Calculated properties

Formula, Case, Theory, Remark, Result
AlAs (F-43m) with Cd on 1.56% of the Al sites (3.4×10²⁰ cm⁻³), "periodic array of neutral dopants, at the undoped r2SCAN lattice, no spin-orbit coupling", LAK on r²SCAN geometries, not checked against measurements; its carriers are neither clearly free nor bound; the valence band edge is ill-defined, calculated mean energy of the in-gap impurity band above the valence band maximum 0.05 eV; calculated lower edge of the in-gap impurity band relative to the VBM 0.02 eV; calculated in-gap impurity band maximum above the valence band edge 0.13 eV; proportion of in-gap impurity band states occupied by electrons 67 %; dopant (Cd) contribution to the in-gap defect band 8 %; contribution of the atoms neighboring Cd to the in-gap impurity band 30 %
2H-WSe2 (P63/mmc) with Si on 2.08% of the Se sites (6.7×10²⁰ cm⁻³), "bulk layered crystal, periodic array of neutral dopants, at the undoped r2SCAN+rVV10 lattice, no spin-orbit coupling", LAK on r²SCAN+rVV10 geometries, not checked against measurements, calculated mean energy of the in-gap impurity band above the valence band maximum 0.76 eV; calculated lower edge of the in-gap impurity band relative to the VBM 0.70 eV; calculated in-gap impurity band maximum above the valence band edge 0.89 eV; proportion of in-gap impurity band states occupied by electrons 0.0 %; dopant (Si) contribution to the in-gap defect band 26 %; contribution of the atoms neighboring Si to the in-gap impurity band 24 %
"ZnO (hexagonal, P63mc) with 6.25% Pb occupancy on the Zn site (2.6×10²¹ cm⁻³)", "neutral dopants in a periodic supercell, undoped r2SCAN lattice parameters, without SOC", LAK on r²SCAN geometries, not checked against measurements, calculated mean energy of the in-gap impurity band above the valence band maximum 0.52 eV; calculated lower edge of the in-gap impurity band relative to the VBM 0.00 eV; calculated in-gap impurity band maximum above the valence band edge 0.70 eV; proportion of in-gap impurity band states occupied by electrons 100 %; dopant (Pb) contribution to the in-gap defect band 22 %; contribution of the atoms neighboring Pb to the in-gap impurity band 55 %
"S-doped SiGe (F-43m, 6.25% of Ge sites substituted, 1.5×10²¹ cm⁻³)", "ordered alloy, periodic dopants in charge state q = 0, undoped lattice parameters from r2SCAN, w/o SOC", HSE06 on r²SCAN geometries, not checked against measurements; its carriers are neither clearly free nor bound, calculated mean energy of the in-gap impurity band above the valence band maximum 0.94 eV; calculated lower edge of the in-gap impurity band relative to the VBM 0.53 eV; calculated in-gap impurity band maximum above the valence band edge 1.28 eV; proportion of in-gap impurity band states occupied by electrons 100 %; dopant (S) contribution to the in-gap defect band 12 %; contribution of the atoms neighboring S to the in-gap impurity band 32 %
"GaN (hexagonal, P63mc) with 6.25% P occupancy on the N site (2.7×10²¹ cm⁻³)", "neutral dopants in a periodic supercell, undoped r2SCAN lattice parameters, without SOC", LAK on r²SCAN geometries, not checked against measurements; the valence band edge is ill-defined, calculated mean energy of the in-gap impurity band above the valence band maximum 0.29 eV; calculated lower edge of the in-gap impurity band relative to the VBM -0.29 eV; calculated in-gap impurity band maximum above the valence band edge 0.77 eV; proportion of in-gap impurity band states occupied by electrons 100 %; dopant (P) contribution to the in-gap defect band 28 %; contribution of the atoms neighboring P to the in-gap impurity band 24 %
β-Ga2O3 (C2/m) with As on 1.67% of the Ga sites (6.3×10²⁰ cm⁻³), "periodic array of neutral dopants, site beside 6 O, at the undoped r2SCAN lattice, site symmetry m, no spin-orbit coupling", r2SCAN meta-GGA, "not checked against measurements; another form is close in energy, and other methods may prefer it", calculated mean energy of the in-gap impurity band above the valence band maximum 1.55 eV; calculated lower edge of the in-gap impurity band relative to the VBM 1.49 eV; calculated in-gap impurity band maximum above the valence band edge 1.57 eV; proportion of in-gap impurity band states occupied by electrons 100 %; dopant (As) contribution to the in-gap defect band 28 %; contribution of the atoms neighboring As to the in-gap impurity band 57 %